Simulation summary

- cubic ScNiRuIn (space group F-43m), Mössbauer signal from 99Ru nuclei: r2SCAN δ<sub>IS</sub> (Ru, rel. to Ru metal) -0.48 mm/s, Ru Mössbauer quadrupole coupling constant e²qQ 0.00 mm/s
- TmRu2Ge2 (space group I4/mmm), 99Ru Mössbauer spectrum: r2SCAN δ<sub>IS</sub> (Ru, rel. to Ru metal) -0.45 mm/s, Ru Mössbauer quadrupole coupling constant e²qQ 0.35 mm/s, electric field gradient (EFG) V<sub>zz</sub> at ruthenium nuclei 4.51 ×10²¹ V/m², Ru-site field-gradient asymmetry parameter 0.00
- monoclinic RbCdRuCl<sub>6</sub> (space group C2), Mössbauer signal from 99Ru nuclei: r2SCAN+rVV10 δ<sub>IS</sub> (Ru, rel. to Ru metal) -0.64 mm/s, Ru Mössbauer quadrupole coupling constant e²qQ 1.35 mm/s, electric field gradient (EFG) V<sub>zz</sub> at ruthenium nuclei 17.5 ×10²¹ V/m², Ru-site field-gradient asymmetry parameter 0.28
- orthorhombic Y<sub>2</sub>NiRuAl (space group Imm2), Mössbauer signal from 99Ru nuclei: r2SCAN δ<sub>IS</sub> (Ru, rel. to Ru metal) 0.03 mm/s, Ru Mössbauer quadrupole coupling constant e²qQ -0.98 mm/s, electric field gradient (EFG) V<sub>zz</sub> at ruthenium nuclei -12.6 ×10²¹ V/m², Ru-site field-gradient asymmetry parameter 0.59
- Ca2GaRuO6 (space group P21/c), 99Ru Mössbauer spectrum: r2SCAN δ<sub>IS</sub> (Ru, rel. to Ru metal) 0.03 mm/s, Ru Mössbauer quadrupole coupling constant e²qQ -0.06 mm/s, electric field gradient (EFG) V<sub>zz</sub> at ruthenium nuclei -0.82 ×10²¹ V/m²
- orthorhombic Ce<sub>2</sub>Ru<sub>2</sub>Al (space group Cmce), Mössbauer signal from 99Ru nuclei: r2SCAN δ<sub>IS</sub> (Ru, rel. to Ru metal) -0.04 mm/s, Ru Mössbauer quadrupole coupling constant e²qQ 1.49 mm/s, electric field gradient (EFG) V<sub>zz</sub> at ruthenium nuclei 19.2 ×10²¹ V/m², Ru-site field-gradient asymmetry parameter 0.53
- hexagonal Sc<sub>3</sub>Ru<sub>3</sub>SiAs<sub>2</sub> (space group P-62m), Mössbauer signal from 99Ru nuclei: r2SCAN δ<sub>IS</sub> (Ru, rel. to Ru metal) -0.39 mm/s, Ru Mössbauer quadrupole coupling constant e²qQ 0.15 mm/s, electric field gradient (EFG) V<sub>zz</sub> at ruthenium nuclei 1.97 ×10²¹ V/m², Ru-site field-gradient asymmetry parameter 0.31
- monoclinic RuIr<sub>2</sub>Te<sub>6</sub> (space group C2/m), Mössbauer signal from 99Ru nuclei: r2SCAN δ<sub>IS</sub> (Ru, rel. to Ru metal) -0.56 mm/s, Ru Mössbauer quadrupole coupling constant e²qQ -0.27 mm/s, electric field gradient (EFG) V<sub>zz</sub> at ruthenium nuclei -3.47 ×10²¹ V/m², Ru-site field-gradient asymmetry parameter 0.22
- triclinic La<sub>3</sub>RuAg (space group P-1), Mössbauer signal from 99Ru nuclei: r2SCAN δ<sub>IS</sub> (Ru, rel. to Ru metal) 0.24 mm/s, Ru Mössbauer quadrupole coupling constant e²qQ -0.96 mm/s, electric field gradient (EFG) V<sub>zz</sub> at ruthenium nuclei -12.4 ×10²¹ V/m², Ru-site field-gradient asymmetry parameter 0.93
- monoclinic Ru<sub>2</sub>Rh<sub>3</sub>Pt<sub>4</sub> (space group C2/m), Mössbauer signal from 99Ru nuclei: r2SCAN δ<sub>IS</sub> (Ru, rel. to Ru metal) -0.15 mm/s, Ru Mössbauer quadrupole coupling constant e²qQ -0.06 mm/s, electric field gradient (EFG) V<sub>zz</sub> at ruthenium nuclei -0.73 ×10²¹ V/m², Ru-site field-gradient asymmetry parameter 0.80
- tetragonal MgZrRuRh (space group P4mm), Mössbauer signal from 99Ru nuclei: r2SCAN δ<sub>IS</sub> (Ru, rel. to Ru metal) -0.23 mm/s, Ru Mössbauer quadrupole coupling constant e²qQ 0.07 mm/s, electric field gradient (EFG) V<sub>zz</sub> at ruthenium nuclei 0.96 ×10²¹ V/m², Ru-site field-gradient asymmetry parameter 0.00
- Ni2RuCu (space group P4/mmm), 99Ru Mössbauer spectrum: r2SCAN δ<sub>IS</sub> (Ru, rel. to Ru metal) 0.05 mm/s, Ru Mössbauer quadrupole coupling constant e²qQ -0.10 mm/s, electric field gradient (EFG) V<sub>zz</sub> at ruthenium nuclei -1.30 ×10²¹ V/m², Ru-site field-gradient asymmetry parameter 0.00